Computed values

We ran PET-MAD-S 1.6 (machine-learned potential) on Mg2 Y3 (space group No. 123) and found that its Hill-averaged shear modulus GH is 23.06 GPa, its Hill Young's modulus EH is 57.88 GPa, its single-crystal elastic constant C11 is 56.79 GPa, its single-crystal elastic constant C12 is 28.45 GPa, its single-crystal elastic constant C13 is 33.55 GPa and its single-crystal elastic constant C33 is 49.63 GPa.
We ran r2SCAN+D3(BJ) on Bi2 Ga1 Sb3 Te9 (space group No. 8) and found that its average nearest-neighbor distance around Bi (CN = 6) is 3.132 Å.
We ran DFT-r2SCAN on Nb1 O10 Ta2 V1 (space group No. 6) and found that its electron effective mass m* is 1.21 m_0.
When N6 Zn1 (space group No. 5) is calculated with DFT-HSE06, the lattice parameter along the a axis is 11.17 Å, the c-axis length is 7.280 Å and the conventional unit-cell parameter β is 116.2 deg.
We ran r2SCAN+rVV10 on Co substituting for Cu (next to 3 Au, 5 In and 6 Ni) in Ni5AuCu2In4 (space group P3m1) (1 in 6) and found that its substitution energy is 0.27 eV.
We ran DFT-r2SCAN on the (010) surface of SrFeN2 (space group P21/c) (15.3 Å film) and found that its electronic density of states near the Fermi level (within about 0.2 eV) is 0.440 states/eV per atom.
When Mg1 Rh1 Y1 (space group No. 189) is calculated with optB88-vdW (remark: doubtful: it includes the strain energy of another functional's geometry), the E_f is -0.57 eV/atom.
We ran SG4 on Bi1 In1 S3 (001) (space group No. 62) (19.5-Å-thick slab) and found that its E_vac − E_VBM is 5.78 eV.
When Ge1 Hf1 Ni1 (010) (space group No. 62) (5.7-Å-thick slab) is calculated with DFT (LDA), the electronic density of states near the Fermi level (within about 0.2 eV) is 0.909 states/eV per atom.
We ran PET-MAD-S 1.6 (machine-learned potential) on Al1 Nb3 Ru4 (space group No. 123) and found that its bulk modulus is 188 GPa.
When C1 Ge3 Si4 (11-20) (space group No. 156) (3.7-Å-thick slab) is calculated with vdW-DF2, the electron affinity (EA) is 4.58 eV.
We ran DFT (LDA) on Bi1 Cu1 Zn1 (space group No. 216) and found that its electronic density of states near the Fermi level (within about 0.2 eV) is 0.342 states/eV per atom and its average Fermi velocity is 10.44 10⁵ m/s.